Simulation summary

Crystal  Space group  Case  Theory  Computed energy gap [eV]  experiment
RuNiGe2  Pmn21, #31  -3% biaxial strain in the (010) plane, other dimensions held  DFT-r2SCAN  0.0  -
ordered Ge0.5Si0.5O2  C2221, #20  -  DFT-PBE  4.2  -
GaBN2  P-6m2  -  DFT-HSE06  3.4  -
Hf2ZrC2N  P3m1, #156  -  AM05  0.0  -
ordered IrGe0.5Si0.5  Pmn21, #31  -1% uniaxial strain along [100]  DFT-r2SCAN  0.0  -
LuCuBiI  P3m1, #156  -  DFT-HSE06  0.2  -
zirconium silicate (ZrSiO4)  P-4m2, #115  -  r2SCANh  3.7  ZrSiO4 (body-centred tetragonal, I41/amd): band gap 6.5 eV (approximate)
AgAuClI  Pmm2, #25  -  PBE0@PBE  1.7  -
CuInBr4  C2/m, #12  -  DFT (LDA)  0.2  -
Na2AgI3  P-3m1, #164  -  DFT-PBEsol  2.3  -
TaNb2HfC3  R3m, #160  -  r2SCAN+SOC  0.0  -
SnSi3Ge4  Amm2  +1.2% biaxial strain in the (010) plane  DFT-PBE  0.0  -